Simulation summary

compound; space group; case; method; result
La2K2SiC3O12; #6; -; SevenNet-0 (machine-learned potential); volume per atom 15 Å^3/atom
eta-AuSn4; Ccce; (001) surface, 9.7 Å film; DFT-PBEsol; work function Φ 4.4 eV
Zr3Ge3N8; #5; Al on the Ge site (site 2 of 2), 1/6 substitution; DFT-PBEsol; substitutional energy -1.1 eV
NbFe6Ge6; P6/mmm; (10-11) surface, 11.5 Å film; DFT-PBE; work function Φ 4.5 eV